DFT results

Formula & Space group & System & Functional & Remark & Mean electron mass [m_e] \\
\hline
Al$_{4}$As$_{3}$Sb & Pmm2, #25 & - & rSCAN & - & 0.25 \\
Li2AgSb & Cmcm & - & SCAN & - & 0.28 \\
YNbO$_{4}$ (yttrium niobium oxide) & P2/c, #13 & - & PBEsol & - & 1.77 \\
HfTi$_{2}$Ni$_{3}$Sn$_{3}$ intermetallic & Imm2, #44 & - & PBE & doubtful & 0.68 \\
Zn$_{3}$CdO$_{4}$ (zinc cadmium oxide) & P$\bar{4}$3m, #215 & - & PBE & doubtful: the gap is so narrow that the bands may be inverted & 0.06 \\
HfWO5 & Pm & - & rSCAN & - & 0.74 \\
In$_{2}$TeSe & R3m, #160 & ultrathin sheet, 1 layer & LDA (VWN) & - & 0.16 \\
CsRbO6Cl2 & R3m & - & LDA & - & 1.69 \\
HfSSe & P2/m, #10 & - & r2SCAN+D3(BJ) & - & 0.47 \\
K$_{2}$AgVS$_{4}$ (potassium silver vanadium sulfide) & Fddd, #70 & - & PBE & - & 3.73 \\
SnHf$_{2}$GeO$_{8}$ & Immm, #71 & - & PBEsol & - & 0.34 \\
SnCaRb$_{2}$Cl$_{5}$Br & Amm2, #38 & - & PBE & doubtful & 0.49 \\
PbHgTe$_{2}$ (lead mercury telluride) & R3m, #160 & ultrathin sheet, 1 layer & SCAN & - & 0.04 \\
InGaAl2O6 & Cm & - & PBEsol & - & 0.29 \\
SiCO$_{4}$ & C222$_{1}$, #20 & - & PBE+D3 & - & 0.77 \\
NaLiAg$_{6}$I$_{8}$ (sodium lithium silver iodide) & F$\bar{4}$3m, #216 & - & PBEsol & - & 0.21 \\
Nb2Br5Cl3 & Cm & - & rev-vdW-DF2 & - & 1.90 \\
MoSSe & Pm, #6 & ultrathin sheet, 2 layers & LDA & doubtful & 0.63 \\
Ta2NbVO10 & Pm & - & PBE & doubtful & 1.93 \\
NaLiNb$_{2}$O$_{6}$ (sodium lithium niobium oxide) & R3m, #160 & - & PBEsol & - & 0.75 \\
Li$_{2}$Na$_{2}$SeS$_{3}$ & P3m1, #156 & - & PBE+D3 & - & 0.42 \\
Li$_{2}$InGaO$_{4}$ (lithium indium gallium oxide) & P$\bar{3}$m1, #164 & - & revPBE+D3(BJ)+U & - & 0.33 \\
K2SnO3 & Pnma & - & PBEsol & - & 0.41 \\
MgCd2ZnTe2Se2 & P1 & - & PBEsol & - & 0.10 \\
PbF4 & I4/mmm & sheet, 2 layers & PBE+D3(BJ) & - & 0.91 \\
Sc2GeSiO7 & Cm & - & PBE & - & 2.39 \\
delta-GaSe & P63mc & sheet, 3 layers & r2SCAN+D3(BJ) & doubtful & 0.15 \\
InGaS$_{2}$ (indium gallium sulfide) & R3m, #160 & - & r2SCAN+rVV10 & - & 0.18 \\
Al$_{5}$GaN$_{6}$ (aluminum gallium nitride) & P31m, #157 & - & PW91 & - & 0.29 \\
SnPtS4 & P2/m & - & LDA & - & 0.46 \\
Cs$_{5}$ClBr$_{4}$ & I4/m, #87 & - & PBE & - & 0.36 \\
Hg$_{2}$Zn$_{7}$S$_{3}$Te$_{6}$ & Cm, #8 & - & r2SCAN & - & 0.11 \\